First-principles data

When trigonal BiAlV2O8 (bismuth aluminum vanadium oxide) (#164) is calculated with DFT (r2SCAN), the CBM effective mass is 2.00 m_e.